Simulation summary

Calculations on near-surface diffusion of F deeper into Al/Ru-terminated RuAl(110) (F_ads → F_sub for the weakest-bound of 4 adatoms per cell (5.3 atoms nm⁻²), minimum-energy sites, subsurface site taken within the first 2.15 Å, coadsorbates staying on the surface) with BEEF-vdW on rescaled rev-vdW-DF2 geometries (remark: not checked against measurements) yield an overall ΔE‡ (no ZPE correction) of 4.19 eV.
With rev-vdW-DF2//r²SCAN+rVV10, we obtain for the reaction O-H* + Ti(OEt)4 → O-Ti(OEt)3* + EtOH (first ligand exchange) on hydroxylated anatase TiO2(001), with 4.7 terminal OH per nm² (1.28 nm² cell) (remark: r2SCAN+rVV10 missed its lab check on barriers; no saddle was found; other bonds change too; the barrier from the intact adsorbed state is unknown; the path ends above the lowest product, and the step's own rise may be far lower; the path is probably at a poor site) a max(Ej − Ei) over all states i and later states j of the reaction path, including the desorbed state of 0.50 eV.
Calculations on the ligand transfer F* + Si(CH3)4 → CH3* + SiF(CH3)3, which hands CH3 to the added Ga atom (originally bonded to 6 F) on GaF₃(011̄2) with a single GaF₃ unit added (in-plane supercell area: 2.01 nm2) with HSE06-D3(BJ)//r²SCAN+rVV10 (remark: r2SCAN+rVV10 missed its lab check on barriers; a higher saddle may lie on the way; a surface atom is also pulled from its site; the barrier may be largely the molecule's release from another site; the product has a lower form; the saddle covers only part of the step; the saddle may be that of another motion) yield a largest cumulative energy rise from any state to a later one on the reaction and desorption pathway of 1.28 eV.
With r²SCAN+rVV10, we obtain for the ligand transfer F* + Htfac → tfac* + HF (tfac = trifluoroacetylacetonate), which hands tfac to a top Si atom (originally bonded to 3 O and 1 F) on α-cristobalite SiO₂(101) with 4.9 F atoms per nm² (in-plane supercell area: 1.63 nm2) (remark: this method missed its lab check on barriers; the product has a lower form) a largest cumulative energy rise from any state to a later one on the reaction and desorption pathway of 1.58 eV.
Calculations on the ligand transfer F* + BCl3 → Cl* + BFCl2, which hands Cl to a top La atom (originally bonded to 9 F) on LaF₃(0001) (in-plane supercell area: 1.33 nm2) with HSE06-D3(BJ)//r²SCAN+rVV10 (remark: r2SCAN+rVV10 missed its lab check on barriers; a more strongly bound state lies off this path) yield a largest cumulative energy rise from any state to a later one on the reaction and desorption pathway of 0.58 eV.
Calculations on the etch step *TaOCl + *Cl → TaOCl2(g) (the Ta is an adatom, and takes Cl from the terrace) on Ta(110) bearing 0.8 terrace Cl per nm² (in-plane supercell area: 1.23 nm2) with rev-vdW-DF2//r²SCAN+rVV10 (remark: not checked against measurements; a higher saddle may lie on the way; the open-shell product is less sure) yield a largest cumulative energy rise from any state to a later one on the reaction and desorption pathway of 5.28 eV.
Calculations on the reaction O-H* + Sn(iPr)(NMe2)3 → O-Sn(iPr)(NMe2)2* + HNMe2 (first ligand exchange) on hydroxylated wurtzite ZnO(0001), with 5.6 bridging OH per nm² (1.08 nm² cell) with r²SCAN+rVV10 (remark: this method missed its lab check on barriers; the path ends above the lowest product, and the step's own rise may be far lower; the polar slab has an unscreened field) yield a max(Ej − Ei) over all states i and later states j of the reaction path, including the desorbed state of 0.75 eV.
With BEEF-vdW on rescaled rev-vdW-DF2 geometries, we obtain for penetration of atomic carbon into the aluminum-terminated (110) surface of Al₃Ti (1.4 × 10¹⁴ C atoms/cm², from the preferred adsorption site to the preferred site up to 2.15 Å below the surface) (remark: not checked against measurements) an overall ΔE‡ (no ZPE correction) of 0.54 eV.
Calculations on the ligand transfer F* + CH3COCl → Cl* + CH3COF, which hands Cl to a top Ga atom (originally bonded to 3 F and 2 O) on fluorinated β-Ga2O3(010), with 11.6 F per nm² (1.37 nm² cell) with HSE06-D3(BJ)//r²SCAN+rVV10 (remark: r2SCAN+rVV10 missed its lab check on barriers; a lower path may exist; a more strongly bound state lies off this path; the barrier may be largely the molecule's release from another site; the ligand ends on another atom; the saddle covers only part of the step; the surface is metastable, as it has a lower form) yield a largest cumulative energy rise from any state to a later one on the reaction and desorption pathway of 0.49 eV.
With r²SCAN+rVV10 on rescaled rev-vdW-DF2 geometries, we obtain for out-diffusion of hydrogen at the Al-terminated (001) surface of θ-CuAl₂ (initial state: most stable subsurface site down to 2.15 Å, final state: most stable surface site, 1.4 H atoms nm⁻²) (remark: not checked against measurements) an overall ΔE‡ (no ZPE correction) of 0.43 eV.
Calculations on near-surface diffusion of C away from the bulk in Ni/Si-terminated NiSi(010) (b < a < c setting, C coverage 1.7 nm⁻², lowest-energy site ≤ 2.15 Å deep → lowest-energy surface site) with RPBE on rescaled rev-vdW-DF2 geometries (remark: not checked against measurements; a host atom moved far off its site; the saddle leads to a state with a displaced host atom) yield an overall ΔE‡ (no ZPE correction) of 0.68 eV.
Calculations on inward diffusion of H at the ferromagnetic Ni(111) surface (the most weakly bound atom of an adsorbed layer of 14.7 H atoms/nm² (7 per cell), with the others left on the surface, from its most stable site up to 2.15 Å deep to that 2.15 to 4.3 Å deep) with rev-vdW-DF2 (remark: not checked against measurements) yield an overall ΔE‡ (no ZPE correction) of 0.53 eV, a zero-point energy (ZPE) contribution to the activation barrier of 0.05 eV and a rate prefactor ν at 300 °C of 8.2e+12 s⁻¹.